Computed values

amorphous SiO2 with 4.1 Si-CH3 per nm², etch step (*O)2Si(CH3)2 + HF(g) + H2O(g) → (*O)SiF(CH3)2 + *OH + H2O(g) (HF breaking the Si-O back bond, with H2O as the proton's relay), at the Si that starts bonded to O at 1.64, O at 1.65, C at 1.84 and C at 1.85 Å, whose 1.65 Å bond breaks, 1.45 nm² cell / r²SCAN+rVV10 (remark: not checked against measurements; a better way to the gas may need less; may include the release of crowding strain; one patch of a glass that a learned potential made; one site of one small amorphous model) / desorption energy of the gaseous product 0.24 eV
H-covered Si(110) with one adatom bound to each topmost Si, etch step (*Si)(*SiH)2SiH + HBr(g) → (*Si)(*SiH)2SiBr + H2(g) (HBr replacing H), 1.25 nm² cell / HSE06-D3(BJ)//r²SCAN+rVV10 with a CCSD(T) cluster correction (remark: not checked against measurements; includes a rearrangement after desorption) / desorption energy of the gaseous product -0.73 eV
hydroxylated monoclinic HfO2(-111), with 2.3 terminal OH, 2.3 bridging OH and 2.3 H2O per nm², etch step *Hf + *OH + HF(g) → *Hf-F + H2O(g) (HF turning OH into H2O), 1.31 nm² cell / ωB97M-V//r²SCAN+rVV10 (remark: not checked against measurements; a better way to the gas may need less) / desorption energy of the gaseous product 1.12 eV